Calculated properties

r2SCAN run on 9R-BaGeO3 finished: calculated Eg (direct) = 2.73 eV
r2SCAN run on WMoPt2 (space group Pmm2, no. 25), without spin polarization finished: elastic shear modulus = 155 GPa, Young modulus = 399 GPa